Computed values

## zinc-blende BN, As(N), neutral charge state, defect density 1×10²⁰ cm⁻³
PBEsol (partly with r2SCAN force constants) + T-matrix and Boltzmann transport results
remark: the same calculation in r2SCAN missed its lab check
average phonon-defect relaxation rate 1/τ at 3 THz, mass mismatch only: 0.68 ns⁻¹
average phonon-defect relaxation rate 1/τ at 4 THz, mass mismatch only: 2.7 ns⁻¹
average phonon-defect relaxation rate 1/τ at 6 THz, mass mismatch only: 30 ns⁻¹
average phonon-defect relaxation rate 1/τ at 8 THz, mass mismatch only: 320 ns⁻¹
average phonon-defect relaxation rate 1/τ at 12 THz, mass mismatch only: 120 ns⁻¹
average phonon-defect relaxation rate 1/τ at 16 THz, mass mismatch only: 72 ns⁻¹

## β-Si3N4(0001) with 6.0 NH2 and 6.0 NH per nm², etch step (*N)2(*NH)SiF + COF2(g) → (*N)2SiF2 + *NH(COF) (COF2 breaking the Si-N back bond (to *NH)), 1.50 nm² cell
RPBE//r2SCAN+rVV10 results
remark: r2SCAN+rVV10 missed its lab check on barriers
reaction barrier with respect to the adsorbed reactant: 3.31 eV
transition-state energy relative to the separated reactants: 3.35 eV
reverse activation barrier, Ea,rev: 0.47 eV
effective barrier, defined as the largest rise from any state to a later state: 3.35 eV

## gaseous Ir(acac)3, name: tris(acetylacetonato)iridium
ωB97M-V//ωB97X-D3(BJ) results
positive-ion energy change on relaxing from the neutral's geometry: -0.36 eV

## gas-phase electron-impact dissociative ionization Pt(CO)3(PH3) + e⁻ → CO⁺ + Pt(CO)2(PH3) + 2e⁻
PBE0-D3(BJ)//ωB97X-D3(BJ) results
remark: not checked against measurements
thermodynamic threshold energy at 0 K: 14.82 eV